Computed values

Task: estimate the diffusion Monte Carlo on cohesion (with LDA's fixed nodes, against r2SCAN) result for rhombohedral MgCaTe2 (R-3m).
Answer: diffusion Monte Carlo correction to the cohesive energy 0.02 eV per atom

Task: estimate the r2SCAN meta-GGA result for orthorhombic ZnTb4Si3 (Pmm2).
Answer: bulk modulus B 85 GPa

In experiments on BaS (Fm-3m), the bulk modulus is 55.1 GPa (powder, isothermal, pressure derivative assumed 5.5, static compression).
Task: estimate the r2SCAN meta-GGA result for rock salt BaS (Fm-3m).
Answer: bulk modulus B 45 GPa

Q: What does r2SCAN meta-GGA give for a (11-23)-oriented surface of rhombohedral Cr3CoMg2S8 (R-3m) (remark: may be polar)?
A: The γ_surf is 0.9 J m⁻².

Task: estimate the r2SCAN meta-GGA result for triclinic Al3Fe3Ge2 (P-1).
Answer: max. atomic moment 1.94 μ_B, Js 0.00 T and unsigned degree of spin polarisation at EF 0.00 %

Task: estimate the r2SCAN meta-GGA result for monoclinic CrRb2Se3 (C2/c).
Answer: V/N 32 Å^3/atom

Q: What does HSEsol give for cubic ordered Mg0.25Zn0.75S (P-43m)?
A: The E_f is -1.1 eV per atom.

When InTlTe2 (I4/mcm) is measured, the band gap is 0.86 eV (indirect).
Task: estimate the HSE06 hybrid DFT result for tetragonal InTlTe2 (I4/mcm).
Answer: theoretical direct band gap 1.08 eV and theoretical band gap including spin-orbit coupling 0.84 eV

Q: What does r2SCAN+rVV10 give for cubic Be3ZnTe4 (P-43m)?
A: The magnetic moment per atom is 0.0 μ_B/atom.

Task: estimate the r2SCAN meta-GGA result for a (201)-oriented surface of monoclinic Mo2V2C3 (C2/m).
Answer: vacuum work function 4.0 eV

Task: estimate the diffusion Monte Carlo on cohesion (with LDA's fixed nodes, against r2SCAN+rVV10) result for alpha-Al2O3 (R-3c).
Answer: diffusion Monte Carlo correction to the cohesive energy -0.14 eV per atom

Q: What does HSE06 hybrid DFT give for tetragonal Cu4BaS4 (I4/m)?
A: The theoretical E_gap is 0.0 eV.